Simulation summary

interstitial H near the Si4O5N2/Si(001) interface (depth 0.9 Å in Si (interface 2), bonded to 1 N in charge state +1 and to 1 Si in charge state -1) was studied in HSE06 (remark: one site in one model; its depth differs with its charge; this method missed its lab check), where its E(+1/-1) − EV, with EV of Si equals 1.00 eV, its (+1/-1) charge transition level below the CBM of Si equals 0.12 eV, its +1/-1 trap level above the valence band edge of amorphous Si4O5N2 equals 3.21 eV and its E_CBM(a-Si4O5N2) − ε(+1/-1) equals 2.79 eV.
the H interstitial near the SiO2/Si(001) interface (model 2) (0.4 Å into Si from interface 2, 2 Si bonds at q = +1, 1 Si bonds at q = -1) was studied in HISS (remark: one site in one model; a metastable level in HSE06; its depth differs with its charge; the same calculation in HSE06 missed its lab check), where its E(+1/0) − EV, with EV of Si equals 1.14 eV.